Simulation summary

According to r2SCAN, P2SeS4 (I-4) has a V/N of 25.7 Å3/atom.

At the r2SCAN+U level, HfV4O6 (C2/m) shows an E_form of -2.55 eV/atom.

At the r2SCAN level, AgInS2 (I4_1/amd, no. 141) shows an E_form of -0.49 eV/atom.

According to r2SCAN+U, Mo19O49 (P1, no. 1) has a V/N of 17.7 Å3/atom.

At the r2SCAN level, a (112)-oriented Li4N3Sb surface (Ibca, no. 73) shows a surface energy σ of 1.25 J m-2.

At the HSE06 level, Cd5Mn2Fe8Ga6S28 (P1) shows a calculated E_g^dir of 2.26 eV.

At the r2SCAN level, Ag3GaO4Pd (P2_1/m, no. 11) (remark: the magnetic order is undecided) shows a largest atom-resolved magnetic moment of 0.28 μB, a J_s of 0.01 T, a modulus of the electron spin polarization P(E_F) of 32 % and an energy gain of the FM state over the most stable alternative spin configuration of 0.0 meV per magnetic atom.

According to r2SCAN, a (118)-oriented B2Fe2MnPt surface (I4_1md, no. 109) has a surface energy σ of 2.13 J m-2.

At the r2SCAN level, Ag2K8S8W (C2, no. 5) shows an incompressibility of 16 GPa.

According to r2SCAN, BaCaSb4Sn2 (Pm, no. 6) has a D_calc of 5.53 g/cm³, a decomposition energy ΔE_d (compound minus competing phases) of 56 meV/atom, a crystal binding energy relative to isolated atoms of 3.18 eV/atom and a N(E_F) of 0.19 per eV per atom.

At the the RPA on a second structure type (on r2SCAN's orbitals) level, SrBr2 (Pnma) shows a relative energy of the rutile phase in the random-phase approximation of 39 meV/atom and an unsigned energy difference vs. the rutile (C4) structure type within the RPA of 39 meV/atom.

At the r2SCAN+U level, CFeO4Tl (P2/c, no. 13) shows a total magnetic moment per atom of 0.00 μB/atom.

At the r2SCAN level, HfZn3 (Cmcm, no. 63) shows an incompressibility of 115 GPa.

At the r2SCAN level, AlBF2Mg2O4 (Pnma, no. 62) shows a calculated VBM–CBM gap of 6.82 eV.

According to r2SCAN, Cu6MgO8 (Fm-3m) (remark: the magnetic order is undecided) has a total magnetic moment per atom of 0.13 μB/atom.

According to HSE06, CsK2LiGe2Si2 (Cmcm) has a calculated E_g^dir of 1.84 eV and a calculated electronic band gap E_g with SOC included of 1.76 eV.

At the r2SCAN level, FePd6Sn (Fm-3m, no. 225) shows a rigidity modulus of 52 GPa and a Young's modulus E of 141 GPa.

At the r2SCAN level, Al3C6Mn20 (C2, no. 5) shows a total magnetic moment per atom of 0.00 μB/atom.

According to r2SCAN, O6RhWY (P2_12_12_1, no. 19) has a V/N of 11.7 Å3/atom.

At the r2SCAN level, SnSi6 (C2/m) shows an E_form of 0.05 eV/atom.

At the r2SCAN+U level, CoCrO5Zr (Cc, no. 9) shows a largest atom-resolved magnetic moment of 2.87 μB, a J_s of 0.13 T and an energy gain of the FM state over the most stable alternative spin configuration of -99 meV per magnetic atom.

According to r2SCAN, BiGaO3 (Pcca) has a V/N of 14.0 Å3/atom.

At the r2SCAN level, a (11-26)-oriented MgNi3S4 surface (R-3m, no. 166) (remark: may be polar) shows a surface energy σ of 0.99 J m-2.

According to r2SCAN+DMFT at 600 K with a fixed double counting, paramagnetic, B2MnOs2 (P-3m1, no. 164) (double counting: fixed, kelvin: 600) has a paramagnetic DMFT band gap of 0.0 eV and a highest DMFT-calculated instantaneous local moment along the quantization axis of 3.54 μB.

According to HSE06, Ba5Hf4KO18RuTc (P2/m, no. 10) has a calculated VBM–CBM gap of 1.33 eV.

At the r2SCAN level, CuMgPd (Pnma, no. 62) shows a D_calc of 7.44 g/cm³, a crystal binding energy relative to isolated atoms of 3.60 eV/atom and a N(E_F) of 0.307 per eV per atom.

At the r2SCAN+rVV10 level, NbSeO4 (P1) shows a D_calc of 4.46 g/cm³, a decomposition energy ΔE_d (compound minus competing phases) of 61 meV/atom and a crystal binding energy relative to isolated atoms of 5.42 eV/atom.

At the HSE06 level, perovskite CaMoO3 shows an E_form of -2.43 eV/atom. As measured, it has a formation enthalpy of -1238 kJ/mol.

At the the RPA on formation and cohesion (on r2SCAN's orbitals) level, CrTaO4F3 (Cc) shows a RPA formation energy of -2.42 eV/atom and a cohesive energy in the random-phase approximation of 5.05 eV/atom.

According to HSE06, AlO4P (P1, no. 1) has a calculated VBM–CBM gap of 6.33 eV. In the lab, AlO4P (phase not stated) shows an optical gap of 8.1 eV.

At the r2SCAN level, Al6Cs5F30Li3Ti (Cm, no. 8) shows a calculated VBM–CBM gap of 1.55 eV.

At the r2SCAN level, Ba3Cr2O5P2Sc2 (I4/mmm, no. 139) shows a rigidity modulus of 50 GPa and a Young's modulus E of 127 GPa.